Calculated properties

According to a collision-limit estimate on ωB97M-V//PBE0-D3(BJ), the gas-phase reaction [Li(NEt2)]2 → 2 Li(NEt2) (remark: not checked against measurements) has a log₁₀ of the upper-bound high-pressure-limit rate coefficient in s⁻¹ at 200 °C of -4.8, a log₁₀ of the upper-bound high-pressure-limit rate coefficient in s⁻¹ at 300 °C of -0.7 and a log₁₀ of the upper-bound high-pressure-limit rate coefficient in s⁻¹ at 400 °C of 2.2. According to RPBE on rescaled rev-vdW-DF2 geometries, N penetration into Al-terminated θ-CuAl$_{2}$(001) (1.4 N atoms/nm², from its most stable site up to 2.15 Å deep to that 2.15 to 5 Å deep) (remark: not checked against measurements) has an overall electronic energy barrier (w/o ZPVE) of 0.77 eV. At the HSE level, the $\mathrm{Ge_{Si}}$–$\mathrm{N_{O}}$ center in quartz (SiO$_{2}$) (P3$_{2}$21) (charge 0, spin 1/2, about C1 symmetry, nucleus: Si with 3 O at 1.60 to 1.61 Å and 1 N at 1.71 Å, 1.71 Å from the atom with the most spin) shows a local spin population from Voronoi analysis of 0.008 electrons, an atomic s spin population ρ$_{s}$ (PAW sphere) of -0.004 electrons, a p-orbital spin population in the atom's PAW sphere of -0.007 electrons and a d-projected spin magnetization within the atom's PAW sphere of 0.007 electrons. At the ωB97X-D3(BJ) level, gaseous tBuCOOH (name: pivalic acid) shows a zero-point vibrational energy of 4.019 eV. At the transition-state theory on r²SCAN+rVV10 level, MoCl5 adsorbed on a full inhibitor layer of bis(dimethylamino)dimethylsilane (bound by SiMe2(NMe2)2 → SiC6H17N2* + ½ H2; 1.9 per nm²), less one molecule per cell, on bare Ru(0001) slab (1.57 nm² cell) (remark: not checked against measurements; with estimated vibrations) shows an Arrhenius activation energy of molecular desorption at 400 °C of 6.11 eV, a log10 of the desorption prefactor of the molecularly adsorbed species in s⁻¹ at 400 °C of 18.6, a log10 of the rate constant for non-dissociative desorption in s⁻¹ at 250 °C of -40.3, a log10 of the rate constant for non-dissociative desorption in s⁻¹ at 400 °C of -27.2 and a log10 of the rate constant for non-dissociative desorption in s⁻¹ at 550 °C of -18.8. According to r²SCAN + Landauer transport, the (10-15)[1-210] symmetric tilt grain boundary of hcp Os (remark: this method missed its lab check; may not be converged) has a resistance-area product of 0.933 fΩ m², an average electron reflection coefficient of 58.0 % and a ballistic Landauer conductance per unit area of 0.6219 ×10¹⁵ S/m². According to LAK ΔSCF on r²SCAN geometries, an In atom (with a share of the trapped electrons; neighbours O at 2.15, 2.21, 2.24, 2.27 and 2.42 Å; nearest metal In at 3.20 Å; 1.81 Å from the defect) at an O vacancy (charge 0; the missing O was bonded to 3 In; nearest metals In at 1.8 Å, In at 1.8 Å, In at 3.0 Å, In at 3.2 Å and In at 3.5 Å) in amorphous In-Ga-Zn oxide (In:Ga:Zn = 10:1:1) (remark: not checked against measurements; a learned potential made the glass) has an In 3d core-level binding energy shift relative to the In average in the defect-free film of -0.27 eV. At the ωB97X-D3(BJ) level, gaseous TeI3⁺ (singlet, cation of: tellurium triiodide) shows a Te Hirshfeld charge of 0.50 e and a Hirshfeld partial charge on each iodine atom of 0.17 e. At the r²SCAN+rVV10 on rev-vdW-DF2 geometries level, an ordered monolayer of the aminosilane C16H21NSi (O-H* + R-SiMe2(NMe2) → O-SiMe2R* + HNMe2, R = biphenyl-4-yl) on hydroxylated α-Al$_{2}$O$_{3}$(0001) (15.3 bridging OH/nm²) (remark: this kind of calculation missed its lab check; at one density or more, includes a rearrangement of the surface) shows a most stable coverage by energy per molecule (among 2.04, 2.56 and 3.41) of 2.04 molecules/nm². According to RPBE, NaPb$_{3}$ (Pm-3m) has a unit-cell parameter a of 5.022 angstrom. When NaPb3 (Pm-3m) is measured, a = 4.87 Å (L1_2). According to CCSD(T)//ωB97X-D3(BJ), gaseous Mo(OMe)3 (name: trimethoxomolybdenum) (remark: not checked against measurements; a ground state's spin is unsure) has an adiabatic ionization potential of 6.27 eV. At the r²SCAN level, As substituting for Si at the coincidence interface of Si-terminated CoSi2(111) with Si-terminated 3C-SiC(111) (one solute atom per 1.10 nm², matched at 9:13 surface cells, rotated by 13.9°, SiC strained by 1.5% and 1.5%) (remark: not checked against measurements; an idealized interface, with no sites tried inside the SiC) shows an E$_{seg}$,FS (substitutional site in bulk CoSi$_{2}$, solute on the CoSi$_{2}$ fracture surface, negative if favourable) of -1.51 eV. According to r²SCAN, the point defect $\mathrm{H_{i}}$ in TiC (Fm-3m) (most stable site, H next to 1 C, H taken from H2 gas) (remark: not checked against measurements) has a heat of solution without zero-point correction of 0.95 eV and a heat of solution with zero-point correction of 1.12 eV. At the transition-state theory on r²SCAN+rVV10 level, the reaction Cl* + H* → HCl(g) (recombinative desorption) at the two atoms of one dimer (Ge-Cl and Ge-H) on otherwise bare Si$_{0.75}$Ge$_{0.25}$(001)-2×1 surface, biaxially strained by −1.0% to match the in-plane lattice of Si (2.36 nm² cell) (remark: this method missed its lab check on barriers; one random arrangement of the alloy; the products lie above the transition state) shows a log10 of the rate coefficient for crossing the barrier, in s⁻¹, at 400 °C of 1.2, a log10 of the rate coefficient for crossing the barrier, in s⁻¹, at 600 °C of 4.0, a log10 of the rate coefficient for crossing the barrier, in s⁻¹, at 800 °C of 5.7 and a log10 of the rate coefficient for crossing the barrier, in s⁻¹, at 1000 °C of 6.9. At the r²SCAN-D4/SMD//B3LYP-D4 with 12 explicit outer waters level, the conversion of [Sn(H$_{2}$O)$_{5}$]²⁺ to dissolved [Sn(C$_{2}$H$_{6}$O$_{7}$P$_{2}$)(H$_{2}$O)$_{2}$] in water with uptake of one C$_{2}$H$_{6}$O$_{7}$P$_{2}$²⁻ and loss of 3 H$_{2}$O (ligand, in any protonation state: 1-hydroxyethane-1,1-diphosphonate) (remark: the same calculation in ωB97M-V/SMD missed its lab check; the method's mean absolute error on like measurements is 1.9 log units) shows a common logarithm of the equilibrium binding constant at 25 °C of 3.6. At the RPBE//r²SCAN+rVV10 level, the reaction C2H5O* → C2H4O + H* at a full inhibitor layer of ethanol (bound by EtOH → C2H5O* + ½ H2; 4.7 per nm²) on bare Cu(111) slab (1.48 nm² cell) (remark: r2SCAN+rVV10 missed its lab check on layers' densities and losses) shows an activation barrier of 1.02 eV, an E$_{rxn}$, adsorbed final state of 0.50 eV, a reaction energy including product desorption of -0.09 eV and an energy required to desorb the gaseous product of -0.59 eV. At the PBE0-D3(BJ) level, gaseous AlCl shows a dipole moment μ of 1.59 D, an E$_{HOMO}$ of -7.03 eV, a calculated frontier orbital energy gap of 5.34 eV, a ZPE of 2.8 kJ mol⁻¹, an absolute entropy at 298 K (standard state) of 228 J/(mol K) and a harmonic wavenumber of the strongest infrared band of 469 cm-1. At the harmonic transition-state theory on r²SCAN+rVV10//rev-vdW-DF2 level, the reaction Ta(CH3)(NH3)Cl2* → Ta(CH3)(NH2)Cl2* + H* on N-terminated ε-TaN(10-11) (remark: the same calculation in rev-vdW-DF2 missed its lab check on barriers) shows a log10(k$_{f}$/s⁻¹) at 200 °C of 6.9, a log10(k$_{f}$/s⁻¹) at 300 °C of 8.0, a log10(k$_{f}$/s⁻¹) at 400 °C of 8.8 and a lg(k$_{rev}$/s⁻¹) at 300 °C, site-normalised, unit coverages of -5.9. According to B2GP-PLYP-D3(BJ)//ωB97X-D3(BJ), the I-loss channel forming BClI⁻ in DEA to gaseous BClI$_{2}$ (remark: not checked against measurements) has a reaction threshold energy from thermochemistry at 0 K of 1.81 eV. According to r²SCAN+rVV10, a shorted capacitor of polar (Pca21) Hf0.5Zr0.5O2 (111) between Ru(0001) electrodes (6 cation planes thick, ordered alloy, hcp Ru strained to fit the film, abrupt single-domain model, polarization counted from cubic fluorite, with 1/2 O added for each outermost cation at its top interface, polarized toward the top interface, at the interface that the polarization points toward) (remark: not checked against measurements) has an areal density of contacts between zirconium in the film and ruthenium in the electrode of 13.3 per nm², a min. contact length (film Zr to electrode Ru) of 3.27 angstrom and a mean interfacial bond length between film Zr and electrode Ru of 3.47 angstrom. At the ωB97M-V//ωB97X-D3(BJ) level, gaseous CdCl (name: cadmium monochloride) (remark: not checked against measurements) shows a vertical ionization energy of 8.61 eV, an adiabatic ionization potential of 8.53 eV, a vertical first electron affinity of 2.05 eV, an adiabatic EA of 2.30 eV and a vertical photodetachment energy of the anion of 2.66 eV. At the r²SCAN-D4//ωB97X-D3(BJ) level, gaseous AsH2(OH) (name: hydroxyarsine) (remark: not checked against measurements) shows a vertical ionization energy of 10.38 eV and an adiabatic ionization potential of 9.33 eV. At the LDA level, a rutile TiO$_{2}$ supercell of 8 formula units with 1 Ti replaced by Mg and another 1 Mg added interstitially (lowest arrangement found, stress-free, space group P1, the ideal rutile cell's axes a ≤ b) (remark: not checked against measurements; undoped rutile TiO2 comes out much too soft; includes local shifts around the defects) shows a mean polar displacement Δ_Ti along a of 0.059 angstrom, a mean Ti polar displacement ⟨u$_{b}$⟩ of 0.059 angstrom, an average Ti polar off-centering along c of 0.016 angstrom and a polarization P from ionic displacements and formal charges of 9.6 μC/cm2. At the LAK on r²SCAN geometries level, an H atom (neighbours Ga at 1.59 Å (which has 4 O); nearest O at 2.83 and 2.85 Å) at an O vacancy holding one H (charge 0; as H on metal; the missing O was bonded to 2 Ga and 1 Zn; nearest metals Ga at 1.8 Å, Ga at 2.0 Å, Zn at 2.3 Å, In at 3.4 Å and In at 3.9 Å) in amorphous InGaZnO4 of low density (5.24 g/cm³) (remark: not checked against measurements; a learned potential made the glass; it may ionize in a larger cell; this form is never the stable one in HSE06) shows a ¹H isotropic hyperfine coupling constant of 63.4 MHz, a principal value of A(¹H) with the smallest magnitude of 56.5 MHz, an intermediate-magnitude principal value of the ¹H hyperfine tensor of 58.2 MHz and a ¹H A-tensor principal value (largest by absolute value) of 75.6 MHz. According to LAK on r²SCAN geometries, Si (Fd-3m) substitutionally doped with 1.5×10²¹ cm⁻³ Ga (3.12 at.%) (periodic array of neutral dopants, at the undoped r2SCAN lattice, no spin-orbit coupling) (remark: the same calculation in HSE06 missed its lab check) has a calculated E$_{g}$(doped) − E$_{g}$(undoped), taken between host-like band edges of -0.111 eV. At the scalar-relativistic r²SCAN level, an isolated system of one neutral carbon atom and one neutral bismuth atom (lowest electronic state found, head-on collision, by centre-of-mass energy) (remark: not checked against measurements; lacks spin-orbit coupling, which matters here) shows a distance of closest approach at 1 eV of 1.561 angstrom, a distance of closest approach at 3 eV of 1.499 angstrom, a distance of closest approach at 10 eV of 1.363 angstrom, a distance of closest approach at 30 eV of 1.171 angstrom and a distance of closest approach at 100 eV of 0.914 angstrom. According to CCSD(T)//ωB97X-D3(BJ), the gas-phase dissociative electron attachment e⁻ + SiCp → Si + Cp⁻ (remark: not checked against measurements) has a reaction threshold energy from thermochemistry at 0 K of 1.19 eV. At the B2GP-PLYP-D3(BJ)//ωB97X-D3(BJ) level, the gas-phase dissociative ionization e⁻ + CF3OO → CF3O⁺ (much stretched) + O + 2 e⁻ (parent molecule: trifluoromethylperoxyl radical) (remark: not checked against measurements; DFT may falsely share the charge between the ion's pieces) shows a reaction threshold energy from thermochemistry at 0 K of 15.18 eV. According to LC-ωPBE-D3(BJ)/SMD//B3LYP-D4 with no outer waters, the aqueous conversion of [In(HP2O7)(OH)(H2O)3]⁻ (octahedral, singlet, ligand bound by 2 phosphoryl O, protonated at phosphoryl O) to [In(HP2O7)(OH)(H2O)2]⁻ (trigonal bipyramidal, singlet, ligand bound by 2 phosphoryl O, protonated at phosphoryl O) (balanced by liquid water; ligand, in any protonation state: pyrophosphate) (remark: not checked against measurements) has a standard Gibbs free energy change at 25 °C of 12.1 kJ mol⁻¹. At the a mean-field microkinetic model on RPBE//rev-vdW-DF2 (worse than guessing on published processes) level, thermally activated atomic layer deposition of CoSi on (100)-oriented, Co/Si-terminated CoSi via alternating pulses of Co(acac)3 (first) and Si$_{3}$H$_{8}$ (second) (doses: 10 Pa for 2 s then 100 Pa for 10 s, with 5 s purges, acac: acetylacetonate) (remark: this model missed its lab check; the model has no sink for the precursor's carbon, so any that stays limits growth; no growth of CoSi; that may be false, as this functional puts deposition too far uphill) shows a net areal density of Co atoms added per cycle at 100 °C of 0.00 atoms/nm², a net areal density of Si atoms added per cycle at 100 °C of 0.00 atoms/nm², a net areal density of Co atoms added per cycle at 200 °C of 0.00 atoms/nm², a net areal density of Si atoms added per cycle at 200 °C of 0.00 atoms/nm², a net areal density of Co atoms added per cycle at 300 °C of 0.00 atoms/nm² and a net areal density of Si atoms added per cycle at 300 °C of 0.00 atoms/nm². According to harmonic transition-state theory on rev-vdW-DF2, the reaction SiHBr2* → SiHBr* + Br* on Si-terminated NbSi2(10-12) (remark: this method missed its lab check on barriers; no saddle, as the path falls straight to the products) has a log10(k$_{f}$/s⁻¹) at 200 °C of 12.9, a log10(k$_{f}$/s⁻¹) at 300 °C of 12.8, a log10(k$_{f}$/s⁻¹) at 400 °C of 12.7 and a lg(k$_{rev}$/s⁻¹) at 300 °C, site-normalised, unit coverages of 5.8. At the B2GP-PLYP-D3(BJ)//ωB97X-D3(BJ) level, gas-phase PCl$_{2}$Br fragmenting into PCl$_{2}$ and atomic bromine (remark: not checked against measurements) shows a BDE(0 K) of 2.56 eV.